Simulation summary

crystal	space group	system	method	remark	result
gaseous TeMe	-	-	PBE0-D3(BJ)	spin-orbit coupling is treated only roughly	d(Te-C), centre to ligand 2.135 Å; IAO net atomic charge on the central tellurium atom 0.12 e; QTAIM atomic charge q(Te) at the central atom 0.19 e
lone Bi adatom on a suspended h-BN sheet, one layer thick, with a tetravacancy of one N and its three neighbours, its 6 edge atoms replaced by O	-	adsorption geometry, 68-atom sheet under periodic boundary conditions	HSE06+rVV10 on r²SCAN+rVV10 geometries	-	highest occupied molecular orbital (HOMO) energy with respect to the vacuum on the atom's side of the sheet -5.07 eV; E_LUMO − E_vac (atom side) -2.46 eV
SiCl3CH3 adsorbed on the Cu (111) facet	-	-	detailed balance with unit sticking on optB88-vdW//rev-vdW-DF2	the same calculation in rev-vdW-DF2 missed its lab check on binding energies	lg(k_des/s⁻¹) at T = 200 °C 10.9; lg(k_des/s⁻¹) at T = 300 °C 11.7; lg(k_des/s⁻¹) at T = 400 °C 12.3
a-Ga2O3	-	Ga atom (neighbours O at 1.84, 1.84, 1.87 and 1.89 Å; nearest metal Ga at 3.11 Å; 2.43 Å from the defect) at interstitial H (charge 0; as unbonded H; nearest metals Ga at 2.4 Å, Ga at 2.4 Å, Ga at 2.5 Å, Ga at 2.7 Å and Ga at 3.0 Å)	HSE06 on r²SCAN geometries	a learned potential made the glass; this form is never the stable one in HSE06	Ns↑ − Ns↓ in the atom's PAW sphere -0.003 electrons; atomic p spin population (PAW sphere) -0.003 electrons; d contribution to the atomic spin moment inside the PAW sphere 0.003 electrons
α-alumina	-	substitutional iron on the aluminum site, Q = +1, S = 1, ~C1	r²SCAN on HSE06 geometries	-	N↑ − N↓ summed over all Al atoms 0.02 electrons; N↑ − N↓ summed over all Fe atoms 1.84 electrons; N↑ − N↓ summed over all O atoms 0.14 electrons
polar orthorhombic (Pca21) HfO2 with Y on 12.5% of the cation sites and Ta on 12.5% of the cation sites	-	stress-free, one quasi-random Hf24Y4Ta4O64 cell	DFT-LDA	-	tr(ε^S)/3 (static, relative) 22.4; static dielectric tensor component ε11 at fixed strain, with 1 along the long axis a 20.1; low-frequency dielectric constant along [010], clamped cell 24.9; static dielectric constant along the polar c axis at fixed strain 22.2
SiH3F(ads) → SiH2F(ads) + H(ads) on Si-terminated IrSi(011) (axes b < a < c)	-	-	optB88-vdW//rev-vdW-DF2	not checked against measurements	reaction energy for separately adsorbed reactants and products -1.40 eV
dissociative electron capture by gaseous FeBr(CO)2 to give Fe(CO)2 + Br⁻	-	-	ωB97M-V//ωB97X-D3(BJ)	not checked against measurements; the double hybrid and the other functionals disagree; a ground state's spin is unsure	thermochemical onset at 0 K 0.43 eV
P42/nmc tetragonal ZrO2, Bi on 6.25% of cation sites, compensating O vacancies on 1.56% of O sites	-	no applied stress, one SQS realization with cell contents Zr30Bi2O63	r²SCAN+rVV10	-	Bader charge of Bi (average) 1.98 e; Bader charge of Zr (average) 2.69 e; Bader charge of O (average) -1.34 e
Si–Si bond cleavage in the silicon cluster model Si(SiH3)2(OH)-SiH3 by two HF molecules in aqueous solution	-	3 more waters included explicitly, 1 mol dm⁻³ etchant with its components already associated, proceeds associatively	ωB97M-V/C-PCM//B3LYP-D4	this method missed its lab check; in ωB97M-V/SMD it lies below a neighboring minimum, so is no barrier from that side	ΔG(TS3, 2 H transfers) vs. separated reactants at 25 °C 97.5 kJ mol⁻¹
gaseous MoCpCl⁺	-	quartet, cation of: chloro(cyclopentadienyl)molybdenum	ωB97M-V//ωB97X-D3(BJ)	the doublet is spin-contaminated, so the true gap may differ much	electronic energy difference E(doublet) − E(quartet) 0.50 eV
NH2/NH-terminated amorphous Si3N4 (4.3 NH2/nm², 4.3 NH/nm²)	-	H2 adsorbed on a full inhibitor layer of acetic acid (bound by AcOH + NH2* → C2H3O2* + NH3; 4.3 per nm²), cell footprint 1.16 nm²	r²SCAN+rVV10	this method missed its lab check on layers' densities and losses; one patch of a glass that a learned potential made; the slab has a lower form	ΔE_ads for the molecularly adsorbed state (negative = stable) -0.09 eV
HfOsP	P-62m, #189	DFT-r2SCAN optimised crystal structure	LAK + Boltzmann transport with a constant mean free path	the same calculation in r2SCAN missed its lab check; so anisotropic that a polycrystal's value can lie far from the mean	295 K Hall concentration (unsigned, from the mean Hall coefficient) 1.03 ×10²² cm⁻³; μH/λ at 295 K (mean free path λ in nm) 3.70 cm²/(V s)
substitutional Y on the Hf site paired with one oxygen vacancy at the head-to-tail 90° (011) domain wall in Pca2₁ HfO2	-	a twin that exchanges b and c, by the operation (a,c,b), charge +1, defect at (0.5, 0, 0.5) and (0.25, -0.25, 0.75) of the non-polar parent's cell, 3-fold O site, one defect per 74 Å² of wall, wall moving with oxygen staying in its cation tetrahedron	r²SCAN+rVV10	not checked against measurements; the periodic cell distorts the wall's potential step; the wall slides freely from some places; only estimated from the clean wall's barrier; uncorrected for its images' field, which can attract the wall	overall energy barrier for the domain wall to pass the defect, easier direction 1.035 eV; maximum cumulative energy rise as the domain wall passes the defect, harder direction 1.134 eV
F_O in a-InGaZnO4	-	at an O site originally bonded to Ga at 1.92 Å, Zn at 2.00 Å, Ga at 2.11 Å, In at 2.25 Å	DD-PBE0	a learned potential made the glass; not checked against measurements; one site in one model	transition level ε(+/-) measured down from the CBM -0.35 eV
Cl-loss channel forming AlH⁻ in DEA to gaseous AlHCl	-	-	PBE0-D3(BJ)//ωB97X-D3(BJ)	not checked against measurements	thermochemical onset at 0 K 3.44 eV
adsorbate-free Ru(0001) against non-crystalline Si3N4 with 4.3 NH2 and 4.3 NH per square nanometre	-	initial uptake of bis(2,4-dimethylpentadienyl)ruthenium after the inhibitor aniline (100 Pa; a full layer wherever it stays), at 10 Pa precursor	transition-state theory on optB88-vdW//r²SCAN+rVV10 (no better than guessing on published processes)	r2SCAN+rVV10 missed its lab check on sticking probabilities; first steps on ideal surfaces, not a film's selectivity; one patch of a glass that a learned potential made; the slab has a lower form; this approach missed its lab check on selectivity; uptake on Ru(0001) may be too high	log10 of the relative uptake rate on Ru(0001) versus Si3N4 at 150 °C 5.3; log10 of the relative uptake rate on Ru(0001) versus Si3N4 at 250 °C 2.6; log10 of the relative uptake rate on Ru(0001) versus Si3N4 at 350 °C 1.2
amorphous oxide with a metal composition of In:Ga:Zn = 3:1:2	-	In atom (bonded to 5 O at 2.01 to 2.27 Å), non-defective cell, melt-quench realization 5	LAK on r²SCAN geometries	such values missed their lab check, which had only other elements; a learned potential made the glass	indium-115 quadrupolar coupling C_Q -266 MHz
silicon-I	-	fluorine in an interstitial position adjacent to a substitutional boron atom, charge 0, C1 but nearly Cs symmetry, local vibrational mode: the highest of 4, mainly a stretch of Si-B	r²SCAN	-	harmonic vibrational frequency shift on substituting ¹⁰B for the defect's ¹¹B 26.5 cm-1; isotopic shift Δν in the harmonic approximation (³⁰Si relative to ²⁸Si at a site 1.77 Å from the F of the defect) -3.6 cm-1
amorphous In-Ga mixed oxide with a molar In-to-Ga ratio of 1:1	-	O atom (bonded to 3 In and 1 Ga; 2.70 Å from the defect) at interstitial H (charge +1; as a hydroxyl; nearest metals Ga at 2.4 Å, In at 2.6 Å, Ga at 2.9 Å, In at 3.0 Å and In at 3.2 Å)	r²SCAN	not checked against measurements; a learned potential made the glass; without the cell's charged background, about 0.2 eV higher per unit of positive charge; with the core hole its sign may differ	initial-state O 1s core-level shift (CLS) from the mean O binding energy in the defect-free film -0.04 eV; O 1s binding energy shift without final-state effects, relative to the same atom in the absence of the defect 0.15 eV
zirconium nitride	Fm-3m, #225	vacancy-mediated copper diffusion, substituting for N, as a complex with a vacant N site	HSE06 on r²SCAN geometries	not checked against measurements; a hybrid on so coarse a k-mesh is unreliable in a metal; activation energies built on it missed their lab check	3D migration barrier 2.99 eV
amorphous Ga-Zn oxide (Ga:Zn = 5:1)	-	O atom (bonded to 2 Ga and 1 Zn at 1.82 to 1.90 Å), defect-free, quenched sample 1	r²SCAN with semicore states	such values missed their lab check; a learned potential made the glass	¹⁷O quadrupolar coupling constant C_Q 6.03 MHz
hexagonal wurtzite AlN with compensating cation and N vacancies at sublattice site fractions of 2.08% and 2.08% respectively	-	relaxed lattice, Al47N47 simulation cell	GGA-PBEsol	-	piezoelectrically stiffened longitudinal sound velocity along the c axis 10.38 km/s
C6H6* → cyclo[CCHCHCHCHCH]* + H* on the Mo(111) surface	-	-	optB88-vdW//rev-vdW-DF2	not checked against measurements	reaction energy for separately adsorbed reactants and products 0.16 eV
SiH3 adsorbed on the hydroxylated monoclinic ZrO2 (-111) surface (4.5 bridging OH/nm²)	-	adsorbed without dissociation, 0.75/nm²	r²SCAN+rVV10	a bond of the surface opens	shortest H(adsorbate)-Zr(surface) bond length 2.07 Å; shortest Si(adsorbate)-O(surface) bond length 1.79 Å; largest change in Si-H bond length on adsorption 0.144 Å
Ta_3 on NH-terminated TiN(111), NH filling every site of the next N layer	-	most stable structure found, including reactions with the surface	GGA-PBEsol	the same calculation in r2SCAN+rVV10 missed its lab check; it reacts with the surface, and a lower structure may well be missing; an idealized termination	binding energy per atom relative to isolated adatoms (positive = bound) -0.15 eV; energy per atom relative to the bulk metal 0.27 eV; per-atom atomisation energy of the adsorbed cluster into gas-phase atoms, leaving the clean slab 8.66 eV
clean AlAs(110)	-	band of the skeletal bend at C bonded to As and three C (mixed with the C-C stretch of CH3 bonded to C; rock of CH3 bonded to C; the highest in wavenumber of 3 such; 2 modes per cell) at the reacting site after the step AsH2C(CH3)3(g) → AsHC(CH3)3* + H* (at two bonded surface atoms (bare Al and bare As)), cell covering 1.4 square nanometres	GGA-PBEsol	the product may have lower forms	intensity-weighted centroid of the harmonic frequencies 1200 cm-1
Ru on the Al site at the Σ3 (112)[1-10] symmetric tilt grain boundary of CsCl-type RuAl	-	with 2.29 solute atoms per square nanometre	PBEsol + Landauer transport	the same calculation in r2SCAN missed its lab check on pure metals' clean boundaries; may not be converged	added area-specific resistance vs. the undoped boundary 0.455 fΩ m²; specific resistance (resistance × area) 1.08 fΩ m²; R̄ 59.6 %; specific Landauer conductance (per unit area) 0.5529 ×10¹⁵ S/m²
two-atom system of uncharged Sb and Te in free space	-	lowest electronic state found, classical scattering, repulsive part of the potential, vs. center-of-mass energy	scalar-relativistic MP2	not checked against measurements	σm at 100 eV 5.79 Å²; σm at 300 eV 3.73 Å²
wurtzite zinc oxide	-	substitutional manganese on the zinc site, charge +1, spin 2, about Cs symmetry, nucleus: Mn with 4 O at 1.88 to 1.94 Å, part of the defect and with the most spin	HSE	not checked against measurements	⁵⁵Mn NQCC (eQV_zz/h) -57.7 MHz; nuclear quadrupole coupling asymmetry η 0.04
WSe2 (5 layers, AbA BcB CaC AbA BcB stacking order)	-	stacking notation starts at the bottom, capitals mark anions	DFT-LDA	not checked against measurements; the LDA lacks long-range dispersion	binding energy per interface between layers 12.45 meV Å⁻²
perovskite YAlO3	-	stress-free, space group Pnma, pseudocubic axes a ≤ b ≤ c	GGA-PBEsol	the same calculation in PBEsol on the r2SCAN+rVV10 structure missed its lab check	ε∞,aa 4.08; ε∞ along b 4.20; high-frequency relative permittivity parallel to the c axis 4.20